Calculated properties

[DD-PBE0 on HSE06 geometries] diamond cubic elemental silicon [Fd3̄m], ruthenium interstitial, charge +1, spin 1/2, about D2d symmetry, nucleus: Si with 4 Si at 2.33 to 2.36 Å, 4.8 Å from the atom with the most spin, mean of 4 alike (remark: the isotropic part lacks core polarization): Fermi-contact hyperfine coupling a for silicon-29 = 3.84 MHz, axial component b of the ²⁹Si hyperfine tensor (A∥ = a + 2b) = 0.16 MHz
[r2SCAN on HSE06 geometries] 4H-carborundum, nitrogen interstitial complexed with an oxygen interstitial, 4H polytype, charge +2, spin 1/2, about Cs symmetry, nucleus: Si with 1 N at 1.68 Å, 1 O at 1.74 Å and 2 C at 1.77 Å, 1.68 Å from the atom with the most spin (remark: the isotropic part lacks core polarization): Fermi-contact hyperfine coupling a for silicon-29 = 19.2 MHz, axial component b of the ²⁹Si hyperfine tensor (A∥ = a + 2b) = -0.50 MHz